DFT results

Si, substitutional vanadium, energetically preferred configuration in each charge state by DD-r2SCAN (remark: the spin is unsure) -> acceptor ionization energy (1-/0) 0.22 eV, dε(0/-1)/dP, referenced to the VBM 4 meV/GPa, pressure coefficient of EC − ε(0/-1) -21 meV/GPa
ferroelectric orthorhombic ZrO2, Al interstitial by DFT-HSE06 (remark: a lower state may be missing; the host's gap may be too narrow; this method missed its lab check) -> charge-state transition level (1+/3+) referenced to the VBM 4.58 eV, charge-state transition level (1+/3+) under the CBM 0.95 eV
HfO2 [Pca21], interstitial Ta by r2SCAN with HSE06 band edges (remark: a lower state may be missing; spin-orbit coupling matters here, and is left out; less sure for a partly filled d or f shell; a charge may not be stable; the host's gap may be too narrow) -> charge-state transition level (2+/3+) referenced to the VBM 3.46 eV, charge-state transition level (2+/3+) under the CBM 2.62 eV, charge-state transition level (1+/2+) referenced to the VBM 3.50 eV, charge-state transition level (1+/2+) under the CBM 2.58 eV
alpha-quartz SiO2 [P3221, trigonal], substitutional Pt impurity at the Si site, net magnetization 2 μB (q = 0), 1 μB (q = -1) by DFT-r2SCAN (remark: this method missed its lab check) -> acceptor ionization energy (1-/0) 2.75 eV, charge-state transition level (1-/0) under the CBM 3.86 eV
3C-SiC [F-43m], Ca on Si's site by DD-RSH-CAM (remark: a charge may not be stable) -> charge-state transition level (2-/1-) referenced to the VBM 1.93 eV, charge-state transition level (2-/1-) under the CBM 0.51 eV
β-Si3N4, substitutional Ag impurity at the Si site, net magnetization 1 μB (q = -2), 0 μB (q = -3) by HISS (remark: this method missed its lab check) -> charge-state transition level (3-/2-) referenced to the VBM 3.64 eV, charge-state transition level (3-/2-) under the CBM 2.98 eV
wurtzite BeO [P63mc, hexagonal], substitutional Cu impurity at the Be site by DFT-HSE06 (remark: less sure for a partly filled d or f shell; the host's gap may be too narrow; this method missed its lab check) -> charge-state transition level (0/1+) referenced to the VBM 1.06 eV, donor ionization energy (0/1+) 8.51 eV, acceptor ionization energy (1-/0) 4.17 eV, charge-state transition level (1-/0) under the CBM 5.40 eV
ZnSe, Mg interstitial by r2SCAN with HSE06 band edges + a hydrogenic model with r2SCAN's band mass (remark: a lower state may be missing; the host's gap may be too narrow) -> charge-state transition level (1+/2+) referenced to the VBM 2.34 eV, charge-state transition level (1+/2+) under the CBM 0.08 eV, charge-state transition level (0/1+) referenced to the VBM 2.40 eV, donor ionization energy (0/1+) 0.02 eV
zinc interstitial in hydrogenated silicon nitride glass (SiN:H), 20 at.% hydrogen, most stable site in each amorphous cell, cell-averaged by DFT-r2SCAN (remark: not checked against measurements; the glass is a bond-switching model; the guest binds to a flaw of the glass in some cells) -> charge-state transition level (0/2+) referenced to the VBM 1.42 eV
Li interstitial in hydrogenated amorphous silicon carbonitride (a-SiCN:H, 21 at.% H), most stable site in each amorphous cell, cell-averaged by DD-PBE0 on r2SCAN geometries (remark: not checked against measurements; the glass is a bond-switching model; the guest binds to a flaw of the glass in some cells; charge or spin leaves the guest in some cells) -> charge-state transition level (0/1+) referenced to the VBM 2.44 eV
rhombohedral YOF, substitutional W impurity at the Y site by G₀W₀@r2SCAN + r2SCAN relaxation energies (remark: spin-orbit coupling matters here, and is left out; less sure for a partly filled d or f shell; a charge may not be stable; an unsure finite-size correction; the carriers may be the host's own; the host's gap may be too narrow; not converged with the cell's size; not checked against measurements) -> charge-state transition level (4-/3-) referenced to the VBM 7.28 eV
InGaZnO4 [P2/m, monoclinic], oxygen divacancy, ordered cations, at the O sites with nearest neighbours 3 In + 1 Zn (d_avg = 2.12 Å) and 3 In + 1 Zn (d_avg = 2.12 Å), spin moment 1 μB in the +1 charge state and 0 μB in the 0 charge state, with the 0 state in a metastable geometry by DD-r2SCAN (remark: one charge is never the lowest (negative U)) -> charge-state transition level (0/1+) referenced to the VBM 3.72 eV, donor ionization energy (0/1+) 0.36 eV